DFT-PBE gives SiNbTa<sub>2</sub>O<sub>8</sub> [P-4m2] a theoretical E<sub>gap</sub> of 0.00 eV. PBE0 predicts that Mg<sub>4</sub>PbSiO<sub>8</sub> [F-43m] has a theoretical lowest direct bandgap of 4.138 eV. RPBE predicts that the Mn-Fe-Co-Ni compound MnFe<sub>2</sub>CoNi<sub>8</sub> [Pmm2] (+1.2% uniaxial strain along [010]) has a D(E) averaged from about 0.4 eV below to about 0.4 eV above E<sub>F</sub> of 0.790 states/eV per atom, an electron spin polarization in an energy window around E<sub>F</sub> of -41.53 % and a max. atomic spin moment m<sub>s</sub> of 3.389 μB. DFT-PBEsol predicts that Cs<sub>2</sub>PbO<sub>3</sub> (cesium lead oxide) [Cmcm] (+3% biaxial strain in the (001) plane, other dimensions held) has an avg. NN distance r<sub>NN</sub> of 2.433 Å, a shortest center-to-vertex distance in the Pb coordination polyhedron of 2.060 Å and a distance from Pb to its farthest first-shell neighbor of 2.205 Å. DFT-PBE gives HfNbN<sub>2</sub> (hafnium niobium nitride) [P-6m2] a D(E) averaged from about 0.2 eV below to about 0.2 eV above E<sub>F</sub> of 0.502 states/eV per atom and an average v<sub>F</sub> of 5.398 10⁵ m/s. DFT-PBEsol predicts that hexagonal close-packed titanium (-1% biaxial strain in the (0001) plane) has a D(E) averaged from about 0.2 eV below to about 0.2 eV above E<sub>F</sub> of 1.053 states/eV per atom, an average v<sub>F</sub> of 2.770 10⁵ m/s, an energy relative to the unstrained structure of 3.350 meV atom⁻¹ and an average of the two in-plane principal stresses (tension taken as positive) of -2.105 GPa. DFT-PBE predicts that berlinite aluminum phosphate has a unit cell dimension a of 5.058 Å, a c-axis lattice parameter of 11.18 Å, a ρ of 2.453 g/cm^3, an avg. NN distance r<sub>NN</sub> of 1.585 Å, a shortest center-to-vertex distance in the P coordination polyhedron of 1.549 Å and a distance from P to its farthest first-shell neighbor of 1.551 Å. Measurements on it find a = 4.943, c = 10.974 Å (berlinite) and a density of 2.56 g/cm³ (berlinite). DFT-PBEsol gives hexagonal Mg<sub>2</sub>Ni (+0.5% biaxial strain in the (11-20) plane) a unit cell dimension a of 5.156 Å, a c-axis lattice parameter of 13.14 Å, a ρ of 3.549 g/cm^3, an avg. NN distance r<sub>NN</sub> of 2.620 Å, a shortest center-to-vertex distance in the Ni coordination polyhedron of 2.562 Å and a distance from Ni to its farthest first-shell neighbor of 2.663 Å. When unstrained Mg2Ni (Mg2Ni type, P6222) is measured, the density is 3.46 g/cm³. When unstrained Mg2Ni (hexagonal, P6222) is measured, a = 5.19, c = 13.22 Å. DFT-PBEsol predicts that cobalt pentlandite (Co<sub>9</sub>S<sub>8</sub>) has a D(E) averaged from about 0.4 eV below to about 0.4 eV above E<sub>F</sub> of 0.397 states/eV per atom. MEAM (force field) predicts that L12 CuPt3 [Pm-3m] has a volume per atom of 14.4 Å³ per atom. Stillinger-Weber (force field) predicts that HgZn<sub>2</sub>S<sub>3</sub> (mercury zinc sulfide) [P3m1] has a shear modulus (VRH average) of 26.95 GPa, a Hill Young's modulus E<sub>H</sub> of 73.14 GPa, a stiffness matrix element C11 of 126.9 GPa, a stiffness matrix element C12 of 66.17 GPa, a stiffness matrix element C13 of 63.43 GPa and a stiffness matrix element C33 of 126.2 GPa. PBE+D3(BJ) gives AsSb<sub>3</sub>Se<sub>3</sub>Te<sub>3</sub> [Cm] (remark: doubtful: the gap is so narrow that the bands may be inverted) a m<sub>h</sub>* (harmonic average over directions) of 0.172 mₑ.